solution equilibrium [Sc(C₃H₂O₄)(H₂O)₄]^+ + H₂O <=> [Sc(C₃H₂O₄)(OH)(H₂O)₄] + H^+ (water as solvent), ligand, in any protonation state: malonate by DLPNO-CCSD(T)/CBS//B3LYP-D4 plus ωB97M-V/SMD solvation with no outer waters and a literature proton hydration energy (remark: the same calculation in ωB97M-V/SMD missed its lab check; the method's mean absolute error on like measurements is 4.4 log units) -> pK_a at 25 °C 7.5
acid ionization [Mg(C₂H₆O₇P₂)(H₂O)₄](aq) ⇌ H⁺(aq) + [Mg(C₂H₅O₇P₂)(H₂O)₄]⁻(aq), ligand, in any protonation state: 1-hydroxyethane-1,1-diphosphonate by PBE0-D3(BJ)/SMD//B3LYP-D4 with 12 explicit outer waters (remark: the same calculation in ωB97M-V/SMD missed its lab check; the method's mean absolute error on like measurements is 2.2 log units) -> pK_a at 25 °C 6.4
acid dissociation [Au(HSO₄)(H₂O)₃]²⁺ ⇌ [Au(HSO₄)(OH)(H₂O)₂]⁺ + H⁺ in water, ligand, in any protonation state: sulfate by LC-ωPBE-D3(BJ)/SMD//B3LYP-D4 with no outer waters and a literature proton hydration energy (remark: the same calculation in ωB97M-V/SMD missed its lab check; the method's mean absolute error on like measurements is 4.1 log units) -> pK_a at 25 °C -15.7
acid ionization [SnCl₂(H₂O)](aq) ⇌ H⁺(aq) + [SnCl₂(OH)]⁻(aq) by LC-ωPBE-D3(BJ)/SMD//B3LYP-D4 with no outer waters and a literature proton hydration energy (remark: the same calculation in ωB97M-V/SMD missed its lab check; the method's mean absolute error on like measurements is 4.1 log units) -> pK_a at 25 °C 4.9
acid dissociation [Hf(C₆H₆O₇)(H₂O)₅]²⁺ ⇌ [Hf(C₆H₅O₇)(H₂O)₅]⁺ + H⁺ in water, ligand, in any protonation state: citrate by PBE0-D3(BJ)/SMD//B3LYP-D4 with 12 explicit outer waters (remark: the same calculation in ωB97M-V/SMD missed its lab check; the method's mean absolute error on like measurements is 2.2 log units) -> pK_a at 25 °C 0.0
formation of [Ta(C₆H₄O₂)₂(OH)₂]⁻ from aqueous [Ta(C₆H₄O₂)₂(OH)(H₂O)₂] with release of H₂O and H⁺, ligand, in any protonation state: catecholate by ωB97M-V/C-PCM//B3LYP-D4 with no outer waters and a literature proton hydration energy (remark: the same calculation in ωB97M-V/SMD missed its lab check) -> pK_a at 25 °C -6.5
acid dissociation [Cu(NO₃)(H₂O)₅]⁺(aq) ⇌ [Cu(NO₃)(OH)(H₂O)₃](aq) + H₂O + H⁺(aq), ligand, in any protonation state: nitrate by PBE0-D3(BJ)/SMD//B3LYP-D4 with 12 explicit outer waters (remark: the same calculation in ωB97M-V/SMD missed its lab check; the method's mean absolute error on like measurements is 2.2 log units) -> pK_a at 25 °C 3.6
reaction [Au(C₃H₄N₂)(H₂O)₃]³⁺ ⇌ [Au(C₃H₄N₂)(OH)(H₂O)₂]²⁺ + H⁺ in aqueous solution, ligand, in any protonation state: imidazole by DLPNO-CCSD(T)/CBS//B3LYP-D4 plus ωB97M-V/SMD solvation with no outer waters and a literature proton hydration energy (remark: the same calculation in ωB97M-V/SMD missed its lab check; the method's mean absolute error on like measurements is 4.4 log units) -> pK_a at 25 °C -17.5
the aqueous equilibrium [Pb(C6H5N3)(H2O)4]²⁺ + H2O ⇌ [Pb(C6H4N3)(H2O)5]⁺ + H⁺, ligand, in any protonation state: benzotriazole by LC-ωPBE-D3(BJ)/SMD//B3LYP-D4 with no outer waters and a literature proton hydration energy (remark: the same calculation in ωB97M-V/SMD missed its lab check; the method's mean absolute error on like measurements is 4.1 log units) -> pK_a at 25 °C 8.7
the aqueous equilibrium [La(NO3)(H2O)7]²⁺ ⇌ [La(NO3)(OH)(H2O)6]⁺ + H⁺, ligand, in any protonation state: nitrate by r²SCAN-D4/SMD//B3LYP-D4 with no outer waters and a literature proton hydration energy (remark: the same calculation in ωB97M-V/SMD missed its lab check; the method's mean absolute error on like measurements is 4.0 log units) -> pK_a at 25 °C 11.4
the aqueous equilibrium [Pt(C2H4NO2)(H2O)2]⁺ ⇌ [Pt(C2H4NO2)(OH)(H2O)] + H⁺, ligand, in any protonation state: glycinate by ωB97M-V/C-PCM//B3LYP-D4 with no outer waters and a literature proton hydration energy (remark: the same calculation in ωB97M-V/SMD missed its lab check) -> pK_a at 25 °C 0.4
acid dissociation [Sc(H₃SiO₄)(H₂O)₅]²⁺ ⇌ [Sc(H₃SiO₄)(OH)(H₂O)₄]⁺ + H⁺ in water, ligand, in any protonation state: silicate by ωB97M-V/C-PCM//B3LYP-D4 with no outer waters and a literature proton hydration energy (remark: the same calculation in ωB97M-V/SMD missed its lab check; a structure keeps a stray imaginary mode) -> pK_a at 25 °C -1.7